## gas-phase ion-pair formation e⁻ + Ni(NMe2)2 → Ni(NMe2)⁺ + NMe2⁻ + e⁻
PBE0-D3(BJ)//ωB97X-D3(BJ) results
remark: not checked against measurements; a ground state's spin is unsure
0 K thermochemical threshold energy: 9.15 eV

## clean Mo(110), reaction [C4H7O]* + Mo(CO)6 → [C4H7O]Mo(CO)5* + CO at a full inhibitor layer of butanal (bound by butanal → C4H7O* + ½ H2; 5.9 per nm²), A = 1.54 nm², P = 10 Pa
transition-state theory on optB88-vdW//r2SCAN+rVV10 results
remark: not checked against measurements; from a constrained structure, not a true saddle; with estimated vibrations
Arrhenius activation energy of the surface reaction starting from the adsorbed state at 250 °C: 3.79 eV
log10 of the surface reaction rate constant relative to the adsorbed state, k in s⁻¹, T = 250 °C: -27.6
log10 of the reaction probability at 250 °C: -39.3

## isolated neutral V–Lu diatomic system, Φ = V/VC, with VC the bare-nucleus Coulomb repulsion, lowest electronic state found
scalar-relativistic r2SCAN results
remark: not checked against measurements
screening function φ(0.7 Å): 0.0184
screening function φ(0.8 Å): 0.0120
screening function φ(0.9 Å): 0.00784

## β-Si3N4, Si on the N site paired with an Al atom occupying a Si lattice site, charge +2, C1 symmetry, local vibrational mode: the 2nd highest of 3, mostly of atoms other than the defect's Al, in a phonon gap
HSE06 at r2SCAN's lattice results
remark: its lab check passed, but had no case like this
harmonic vibrational wavenumber: 785 cm-1

## vapor-phase conversion of SiH2I2 and Al(CH3)3 into SiHI2CH3 and AlH(CH3)2 by exchange of ligands
CCSD(T)//ωB97X-D3(BJ) results
remark: not checked against measurements; its basis overbinds saddles with such heavy atoms, so the barrier is probably too low
enthalpy barrier at 298 K with respect to the free reactants on the singlet potential energy surface: 63.0 kJ/mol

## (11-23)[1-100] symmetric tilt grain boundary of hcp Ti
r2SCAN + Landauer transport results
remark: this method missed its lab check; may depend on the cell's size; its magnetic state is unsure
RA of the spin-up channel alone: 9.01 fΩ m²
spin-down specific resistance: 10.3 fΩ m²

## low quartz (SiO2), F atom occupying an O lattice site paired with a F atom occupying an O lattice site, most stable configuration of each charge state
HSE06 results
remark: the pair may not be bound; not checked against measurements
Ω_rel for q = +2 with EF at the valence-band maximum: -17.8 Å³
relaxation volume of the defect with charge +2, electron chemical potential at the CBM: 15.8 Å³
change in formation energy per unit tensile biaxial strain in the (001) plane for charge state +2 with the Fermi level at the valence band maximum: 69 meV/%
dE_f/dε for uniaxial stress ∥ [100] (ε > 0 in tension, q = +2, EF = E_VBM, min. over orientations): -3 meV/%
upper limit over orientations of the formation energy vs. tensile strain slope, uniaxial stress along [100], charge +2, Fermi energy at the valence band edge: 76 meV/%

## In-Zn-O in the amorphous phase (In:Zn at. ratio 1:1), Zn atom (bonded to 4 O; 3.45 Å from the defect) at an O vacancy (charge 0; the missing O was bonded to 3 In and 1 Zn; nearest metals Zn at 1.9 Å, In at 2.1 Å, In at 2.2 Å, In at 2.7 Å and Zn at 3.3 Å)
HSE06 on r2SCAN geometries results
remark: such values missed their lab check; a learned potential made the glass; the structure isn't a minimum in HSE06; it may ionize in a larger cell
⁶⁷Zn quadrupolar coupling constant C_Q: 11.8 MHz

## elementary step Ru(CH2CHCH2)2* + * → Ru(CH2CHCH2)(CH2CHCH)* + H* on Ru(0001)
rev-vdW-DF2 results
remark: this method puts whole depositions too far uphill
energy of reaction with all species adsorbed separately: -0.57 eV

## gas-phase reaction AlH(CH3)Br → Al(CH3)Br + H
a collision-limit estimate on r2SCAN-D4//PBE0-D3(BJ) with Lindemann falloff results
remark: not checked against measurements
common logarithm of an upper bound to k in s⁻¹ at 300 °C, N2 bath gas at 100 Pa: -13.9

## the reaction SiClF* → SiCl* + F* on Si-terminated tetragonal WSi2(112)
optB88-vdW//rev-vdW-DF2 results
remark: the same calculation in rev-vdW-DF2 missed its lab check
activation energy from the adsorbed reactant: 0.78 eV

## isolated neutral Fe–Pd diatomic system, Φ = V/VC, with VC the bare-nucleus Coulomb repulsion, lowest electronic state found
scalar-relativistic r2SCAN results
remark: not checked against measurements
screening function φ(0.7 Å): 0.0225
screening function φ(0.8 Å): 0.0147
screening function φ(0.9 Å): 0.00985
screening function φ(1 Å): 0.00668
screening function φ(1.1 Å): 0.00454
screening function φ(1.2 Å): 0.00307